Computed values

crystal  space group  case  method  result
YCr0.5P0.5O4  I4122  random alloy  r²SCAN+U  average sphere-integrated spin moment magnitude per Cr atom 0.78 Bohr magnetons
Sr3V0.5Mn1.5O7  I4/mmm, #139  randomly mixed alloy  r²SCAN+U  average sphere-integrated spin moment magnitude per Mn atom 2.69 Bohr magnetons
Sr6YMn0.25Sc0.75(BO3)6  P-1  random alloy  r²SCAN+U  average sphere-integrated spin moment magnitude per Mn atom 3.41 Bohr magnetons
ZrZnV  Fd-3m, #227  randomly mixed alloy  DFT-r2SCAN  average sphere-integrated spin moment magnitude per Zr atom 0.22 Bohr magnetons; average sphere-integrated spin moment magnitude per V atom 1.27 Bohr magnetons
CoAl0.233Zr0.767  Pm-3m, #221  randomly mixed alloy  DFT-r2SCAN  average sphere-integrated spin moment magnitude per Co atom 1.28 Bohr magnetons; average sphere-integrated spin moment magnitude per Zr atom 0.23 Bohr magnetons
Sc0.875Mo0.125N  Fm-3m  random alloy  DFT-r2SCAN  average sphere-integrated spin moment magnitude per Mo atom 0.91 Bohr magnetons
Ni0.75Fe0.25WO4  P2/c  random alloy  r²SCAN+U  average sphere-integrated spin moment magnitude per Fe atom 3.42 Bohr magnetons; average sphere-integrated spin moment magnitude per Ni atom 1.71 Bohr magnetons
Mn3Ag0.25Cu0.75N  Pm-3m, #221  randomly mixed alloy  DFT-r2SCAN  average sphere-integrated spin moment magnitude per Mn atom 3.21 Bohr magnetons; average sphere-integrated spin moment magnitude per Cu atom 0.05 Bohr magnetons; average sphere-integrated spin moment magnitude per N atom 0.06 Bohr magnetons
(Ni0.25Mg0.75)2V2O7  P21/c, #14  randomly mixed alloy  r²SCAN+U  average sphere-integrated spin moment magnitude per Ni atom 1.69 Bohr magnetons
Co0.5Cr0.5Si  P213  random alloy  DFT-r2SCAN  average sphere-integrated spin moment magnitude per Cr atom 1.29 Bohr magnetons; average sphere-integrated spin moment magnitude per Co atom 0.49 Bohr magnetons
Co0.5Fe0.5B  Pnma  random alloy  DFT-r2SCAN  average sphere-integrated spin moment magnitude per Fe atom 1.85 Bohr magnetons; average sphere-integrated spin moment magnitude per Co atom 0.27 Bohr magnetons
Cd0.938Ti0.062S  P63mc  random alloy  r²SCAN+rVV10  average sphere-integrated spin moment magnitude per Ti atom 1.37 Bohr magnetons
La(Ru0.75Pt0.25)2  Fd-3m, #227  randomly mixed alloy  DFT-r2SCAN  average sphere-integrated spin moment magnitude per Ru atom 0.20 Bohr magnetons
Zn0.5Ni0.5Cr2O4  Fd-3m, #227  randomly mixed alloy  r²SCAN+U  average sphere-integrated spin moment magnitude per Ni atom 1.66 Bohr magnetons; average sphere-integrated spin moment magnitude per Cr atom 2.43 Bohr magnetons
CaV1.5Rh0.5O4  P21/c  random alloy  r²SCAN+U  average sphere-integrated spin moment magnitude per V atom 1.49 Bohr magnetons
Cu2Hg0.75Mn0.25SnS4  I-42m, #121  randomly mixed alloy  DFT-r2SCAN  average sphere-integrated spin moment magnitude per Mn atom 4.18 Bohr magnetons